r2SCAN on r2SCAN+rVV10 geometries predicts that a C atom (in C3H7ClSi; bonded to 3 H and C) of the adsorbed product of the step O-Si(nPr)Cl2* + H → O-Si(nPr)Cl* + HCl (earlier: Si(nPr)Cl3 binds at O-H and loses Cl as HCl) on OH-terminated α-cristobalite SiO2(101) bearing 4.9 single Si–OH groups per square nanometer (surface coverage 0.61 nm⁻²) (remark: the product may have lower forms) has a Bader atomic charge q(C) in the electronic ground state of 0.04 e, an atoms-in-molecules (AIM) charge on C with the core vacancy present and its charge counted of -1.09 e and an adsorbate Bader electron gain in the core-hole state (overstates charge transfer) of 0.06.
r2SCAN on r2SCAN+rVV10 geometries predicts that a C atom (in CH3Al; bonded to 3 H and Al) of reacted AlHMe2 (split into CH3Al (on Mo), H (on Mo) and CH3 (on Mo)) on bare Mo(110) slab (surface coverage 0.89 nm⁻²) (remark: other products may be lower) has a Bader atomic charge q(C) in the electronic ground state of -0.76 e.
r2SCAN on r2SCAN+rVV10 geometries gives a C atom (bonded to O and 3 C) of intact adsorbed tBuOH on Ru(0001)-(2×2) with 0.25 ML of O in hcp sites (surface coverage 0.99 nm⁻²) (remark: the hole is probably overscreened in this small cell) an atoms-in-molecules (AIM) charge on C with the core vacancy present and its charge counted of -0.61 e and an adsorbate Bader electron gain in the core-hole state (overstates charge transfer) of 0.32.